First-principles data

WS2(0001) on a SrP(10-10) substrate by r2SCAN+rVV10 with HSE06 band edges → valence-band edge of WS2 above that of SrP -0.37 eV, conduction-band edge of WS2 above that of SrP -0.01 eV
Zn0.6875Mg0.3125O–Zn0.9375Mg0.0625O heterointerface on a (0001) ZnO substrate by HSE06 + SOC → conduction-band edge of Zn0.9375Mg0.0625O above that of Zn0.6875Mg0.3125O -0.348 eV, calculated Eg(Mg0.3125Zn0.6875O) 3.149 eV, calculated Eg(Mg0.0625Zn0.9375O) 2.606 eV